First-principles data

As measured, Sb2Te3 (R-3m) has a band gap of 0.3 eV (tetradymite, 298 K). With HSE06 hybrid DFT, we obtain for rhombohedral Sb2Te3 (space group R-3m, rhombohedral) (remark: without spin-orbit coupling) a calculated VBM–CBM gap of 0.43 eV.
Calculations on Sc3ZrN4 (space group I4/mmm) with r2SCAN meta-GGA yield a density of 5.09 g cm⁻³, an E_compound − E_competing phases of -4 meV per atom, an E_coh of 6.78 eV per atom and a N(EF) of 0.15 per eV per atom.